| formula | system | theory | remark | result |
|---|---|---|---|---|
| splitting of surface-bound RhCl3 into surface-bound RhCl2 and Cl on the Al/Rh-terminated (110) face of RhAl already carrying 7.9 CH3 adsorbates per square nanometer | surface cell area 1.01 nm² | optB88-vdW//rev-vdW-DF2 | the same calculation in rev-vdW-DF2 missed its lab check on clean surfaces' barriers; any barrier to entering the layer is left out | Ea,app (from the gas-phase reactant) -1.38 eV |
| amorphous In-Ga-O with In:Ga = 3:1 | O atom (neighbours Ga at 1.85 Å (which has 5 O), In at 2.11 Å (6 O), In at 2.21 Å (7 O), In at 2.26 Å (5 O)), non-defective cell, melt-quench realization 8 | HSE06 ΔSCF on r²SCAN geometries | not checked against measurements; a learned potential made the glass | O 1s binding energy relative to the average for oxygen in the defect-free film 0.28 eV |